Calculated properties

CdI2-type MgCl2, nanosheet, 2-layer-thick film by rVV10 → cleaving energy 0.23 J/m²
BN (P-6m2), nanosheet, 3-layer-thick film by rev-vdW-DF2 → cleaving energy 0.40 J/m²
brucite MgH2O2 (P-3m1), nanosheet, 3-layer-thick film by PBE+D3(BJ) → cleaving energy 0.62 J/m²
PbSiN2 (P3m1), sheet, 2 layers by PBE+D3(BJ) → cleaving energy 0.57 J/m²